DFT results

a-InGaZnO4 obtained at a quenching rate of 3 K ps⁻¹, O atom (bonded to 2 In, 1 Ga and 1 Zn at 1.97 to 2.24 Å), quenched structure 8, no defects by LAK on r2SCAN geometries (remark: such values missed their lab check; a learned potential made the glass; the sign means little, as η is near 1) -> ¹⁷O quadrupole coupling constant (C_Q) 1.91 MHz
amorphous Ga-Zn oxide (Ga:Zn = 1:1), O atom (bonded to 2 Ga and 2 Zn; 3.54 Å from the defect) at interstitial H (charge +1; as a hydroxyl; nearest metals Ga at 2.4 Å, Ga at 2.5 Å, Ga at 2.5 Å, Zn at 2.6 Å and Zn at 2.7 Å) by HSE06 on r2SCAN geometries (remark: such values missed their lab check; a learned potential made the glass) -> ¹⁷O quadrupole coupling constant (C_Q) -3.32 MHz
amorphous In-Ga-Zn oxide (In:Ga:Zn = 2:2:1), O atom (bonded to 3 In; 3.93 Å from the defect) at interstitial H (charge -1; as H on metal; nearest metals Ga at 1.8 Å, In at 1.9 Å, Ga at 2.8 Å, In at 3.1 Å and In at 3.3 Å) by DFT-r2SCAN (remark: such values missed their lab check; a learned potential made the glass; usually not the lowest form at this charge) -> ¹⁷O quadrupole coupling constant (C_Q) 5.25 MHz, quadrupole asymmetry parameter η 0.32
amorphous 1:1:4 indium-gallium-zinc oxide, O atom (bonded to 1 In and 3 Zn; 3.00 Å from the defect) at interstitial H (charge -1; as a hydroxyl; nearest metals Zn at 2.4 Å, Zn at 2.5 Å, Ga at 2.5 Å, Ga at 2.8 Å and In at 3.2 Å) by LAK on r2SCAN geometries (remark: such values missed their lab check; a learned potential made the glass; it may ionize in a larger cell; metals trap two of the electrons, and in HSE06 such forms are almost never as stable as charge +1; includes a lasting rearrangement of the glass) -> ¹⁷O quadrupole coupling constant (C_Q) -2.52 MHz
amorphous GaZnO_x (Ga/Zn = 1/2), O atom (bonded to 1 Ga and 2 Zn at 1.81 to 1.99 Å), quenched structure 2, no defects by r2SCAN with semicore states (remark: such values missed their lab check; a learned potential made the glass; the sign means little, as η is near 1) -> ¹⁷O quadrupole coupling constant (C_Q) -2.98 MHz
amorphous GaZnO_x (Ga/Zn = 1/5), O atom (bonded to 4 Zn; 2.69 Å from the defect) at an O vacancy (charge +2; the missing O was bonded to 1 Ga and 3 Zn; nearest metals Zn at 2.3 Å, Zn at 2.4 Å, Ga at 2.7 Å, Zn at 2.7 Å and Zn at 3.2 Å) by LAK on r2SCAN geometries (remark: such values missed their lab check; a learned potential made the glass) -> ¹⁷O quadrupole coupling constant (C_Q) -1.88 MHz
amorphous In-Zn oxide (In:Zn = 1:3), O atom (bonded to 2 In and 2 Zn; 3.27 Å from the defect) at an O vacancy holding one H (charge -1; as H on metal; the missing O was bonded to 1 In and 3 Zn; nearest metals In at 1.4 Å, Zn at 1.8 Å, Zn at 2.1 Å, Zn at 2.7 Å and Zn at 3.3 Å) by LAK on r2SCAN geometries (remark: such values missed their lab check; a learned potential made the glass; it may ionize in a larger cell; metals trap two of the electrons, and in HSE06 such forms are almost never as stable as charge +1) -> ¹⁷O quadrupole coupling constant (C_Q) 2.59 MHz
amorphous 2:1:1 indium-gallium-zinc oxide, O atom (bonded to 2 Ga; to 1 In and 2 Ga without the defect; 3.49 Å from the defect) at an O vacancy (charge +2; the missing O was bonded to 1 In and 2 Ga; nearest metals In at 2.1 Å, Ga at 2.6 Å, Ga at 2.7 Å, Zn at 3.2 Å and In at 3.3 Å) by DFT-r2SCAN (remark: such values missed their lab check; a learned potential made the glass) -> ¹⁷O quadrupole coupling constant (C_Q) 4.95 MHz, quadrupole asymmetry parameter η 0.68
amorphous InGaO_x (In/Ga = 1/5), O atom (bonded to 3 Ga; 2.86 Å from the defect) at an O vacancy holding two H (charge +2; as one H on metal and a hydroxyl; the missing O was bonded to 3 Ga; nearest metals Ga at 2.0 Å, Ga at 2.2 Å, Ga at 2.6 Å, Ga at 3.2 Å and Ga at 3.4 Å) by LAK on r2SCAN geometries (remark: such values missed their lab check; a learned potential made the glass) -> ¹⁷O quadrupole coupling constant (C_Q) 3.94 MHz
amorphous 5:1:6 indium-gallium-zinc oxide, O atom (bonded to 2 In and 2 Zn; 3.09 Å from the defect) at an O vacancy (charge 0; the missing O was bonded to 2 In and 2 Zn; nearest metals Zn at 2.1 Å, In at 2.3 Å, Zn at 2.3 Å, In at 2.5 Å and Zn at 2.9 Å) by LAK on r2SCAN geometries (remark: such values missed their lab check; a learned potential made the glass; it may ionize in a larger cell) -> ¹⁷O quadrupole coupling constant (C_Q) -2.97 MHz
amorphous 2:1:2 indium-gallium-zinc oxide, O atom (bonded to 2 In and 2 Zn; 2.79 Å from the defect) at interstitial H (charge +1; as a hydroxyl; nearest metals Zn at 2.5 Å, Zn at 2.6 Å, In at 2.8 Å, Zn at 2.9 Å and Zn at 3.0 Å) by LAK on r2SCAN geometries (remark: such values missed their lab check; a learned potential made the glass) -> ¹⁷O quadrupole coupling constant (C_Q) 1.36 MHz
amorphous In2O3, O atom (neighbours In at 2.08 Å (which has 5 O), In at 2.09 Å (6 O), In at 2.21 Å (5 O); 3.62 Å from the defect) at an O vacancy holding one H (charge +1; as H on metal; the missing O was bonded to 3 In; nearest metals In at 2.1 Å, In at 2.3 Å, In at 3.1 Å, In at 3.7 Å and In at 3.9 Å) by LAK on r2SCAN geometries (remark: such values missed their lab check; a learned potential made the glass; includes a lasting rearrangement of the glass) -> ¹⁷O quadrupole coupling constant (C_Q) 4.33 MHz, quadrupole asymmetry parameter η 0.37
amorphous InGaO_x (In/Ga = 1/1), O atom (bonded to 2 In and 1 Ga; 2.92 Å from the defect) at an O vacancy holding one H (charge -1; as H on metal; the missing O was bonded to 3 In; nearest metals In at 1.7 Å, In at 1.9 Å, In at 2.4 Å, Ga at 3.4 Å and In at 3.4 Å) by HSE06 on r2SCAN geometries (remark: such values missed their lab check; a learned potential made the glass; metals trap two of the electrons, and in HSE06 such forms are almost never as stable as charge +1; the sign means little, as η is near 1) -> ¹⁷O quadrupole coupling constant (C_Q) -5.41 MHz
amorphous 1:3:6 indium-gallium-zinc oxide, O atom (bonded to 2 In and 2 Zn; 3.00 Å from the defect) at an O vacancy (charge 0; the missing O was bonded to 4 Zn; nearest metals Zn at 1.6 Å, Zn at 1.7 Å, Zn at 1.8 Å, Zn at 1.9 Å and Zn at 2.7 Å) by HSE06 on r2SCAN geometries (remark: such values missed their lab check; a learned potential made the glass) -> ¹⁷O quadrupole coupling constant (C_Q) 2.82 MHz
amorphous 1:1:2 indium-gallium-zinc oxide, O atom (bonded to 2 Ga and 1 Zn; 3.41 Å from the defect) at an O vacancy (charge +2; the missing O was bonded to 2 Ga and 1 Zn; nearest metals Ga at 2.1 Å, Zn at 2.4 Å, Zn at 3.1 Å, Ga at 3.2 Å and Zn at 3.5 Å) by HSE06 on r2SCAN geometries (remark: such values missed their lab check; a learned potential made the glass) -> ¹⁷O quadrupole coupling constant (C_Q) 5.79 MHz
amorphous 3:1:1 indium-gallium-zinc oxide, O atom (bonded to 3 In and 1 Ga; 2.99 Å from the defect) at interstitial H (charge -1; as a hydroxyl; nearest metals In at 2.5 Å, In at 2.6 Å, In at 2.7 Å, Zn at 2.8 Å and In at 2.8 Å) by DFT-r2SCAN (remark: such values missed their lab check; a learned potential made the glass; metals trap two of the electrons, and in HSE06 such forms are almost never as stable as charge +1; includes a lasting rearrangement of the glass) -> ¹⁷O quadrupole coupling constant (C_Q) -2.14 MHz, quadrupole asymmetry parameter η 0.82
amorphous GaZnO_x (Ga/Zn = 2/1), O atom (bonded to 2 Ga and 1 Zn at 1.80 to 1.98 Å), quenched structure 1, no defects by HSE06 on r2SCAN geometries (remark: such values missed their lab check; a learned potential made the glass; the sign means little, as η is near 1) -> ¹⁷O quadrupole coupling constant (C_Q) 4.99 MHz
amorphous InZnO_x (In/Zn = 5/1), O atom (bonded to 4 In; 3.11 Å from the defect) at an O vacancy holding one H (charge +1; as H on metal; the missing O was bonded to 4 In; nearest metals In at 2.0 Å, In at 2.2 Å, In at 2.8 Å, In at 3.0 Å and In at 3.6 Å) by DFT-r2SCAN (remark: such values missed their lab check; a learned potential made the glass) -> ¹⁷O quadrupole coupling constant (C_Q) 2.35 MHz, quadrupole asymmetry parameter η 0.75
amorphous In-Zn oxide (In:Zn = 1:2), O atom (bonded to 3 In and 1 Zn at 2.04 to 2.21 Å), defect-free, quenched sample 1 by DFT-r2SCAN (remark: such values missed their lab check; a learned potential made the glass) -> ¹⁷O quadrupole coupling constant (C_Q) 2.29 MHz, quadrupole asymmetry parameter η 0.06
amorphous 1:3:2 indium-gallium-zinc oxide, O atom (bonded to 3 In and 1 Ga at 1.86 to 2.26 Å), quenched structure 1, no defects by DFT-r2SCAN (remark: such values missed their lab check; a learned potential made the glass) -> ¹⁷O quadrupole coupling constant (C_Q) -2.91 MHz, quadrupole asymmetry parameter η 0.85
amorphous Ga2O3, O atom (bonded to 3 Ga; 3.42 Å from the defect) at an O vacancy holding one H (charge -1; as H on metal; the missing O was bonded to 3 Ga; nearest metals Ga at 1.7 Å, Ga at 1.8 Å, Ga at 2.5 Å, Ga at 3.0 Å and Ga at 3.7 Å) by DFT-r2SCAN (remark: such values missed their lab check; a learned potential made the glass; metals trap two of the electrons, and in HSE06 such forms are almost never as stable as charge +1) -> ¹⁷O quadrupole coupling constant (C_Q) 3.87 MHz, quadrupole asymmetry parameter η 0.23
amorphous 2:1:3 indium-gallium-zinc oxide, O atom (bonded to 2 In and 2 Zn at 1.98 to 2.16 Å), quenched structure 1, no defects by HSE06 on r2SCAN geometries (remark: such values missed their lab check; a learned potential made the glass) -> ¹⁷O quadrupole coupling constant (C_Q) 1.79 MHz
amorphous 3:1:2 indium-gallium-zinc oxide, O atom (bonded to 3 In and 1 Zn; 2.37 Å from the defect) at interstitial H (charge +1; as a hydroxyl; nearest metals In at 2.6 Å, In at 2.6 Å, In at 2.7 Å, In at 3.1 Å and In at 3.3 Å) by HSE06 on r2SCAN geometries (remark: such values missed their lab check; a learned potential made the glass) -> ¹⁷O quadrupole coupling constant (C_Q) -2.69 MHz
amorphous In-Ga-Zn oxide (In:Ga:Zn = 4:2:3), O atom (bonded to 1 Ga and 3 Zn at 1.82 to 2.46 Å), defect-free, quenched sample 5 by HSE06 on r2SCAN geometries (remark: such values missed their lab check; a learned potential made the glass) -> ¹⁷O quadrupole coupling constant (C_Q) -4.06 MHz